Simulation summary

1. ordered Hf0.5Zr0.5TaSe4 (space group Cm), Nb(Ta) center (site 2 of 2), 1 out of 4: HSE (remark: doubtful: it includes the strain energy of another functional's geometry) energy of substitution -0.03 eV
2. NbCuAl2 (space group P4/mmm), Pd substituting for Cu, 1 in 8: GGA-PBEsol energy of substitution -0.79 eV